{"compound": "orthorhombic BiLaO₃", "space_group": "Pnma", "method": "HSE06", "theoretical least direct gap [eV]": 2.31, "theoretical band gap with spin-orbit coupling [eV]": 1.24, "density [g/cm³]": 8.00, "energy above competing phases [meV/atom]": 165}
{"compound": "triclinic SbAs₇O₂₀", "space_group": "P1", "method": "r²SCAN", "net magnetic moment [μB/atom]": 0.00}
{"compound": "trigonal Na₃Ge₅TaO₁₄", "space_group": "P321", "method": "r²SCAN", "bulk modulus [GPa]": 62}
{"compound": "monoclinic BiCa₄Sr₁₂As₃Te₁₀", "space_group": "Pm", "method": "r2SCAN+rVV10", "formation energy [eV/atom]": -1.76}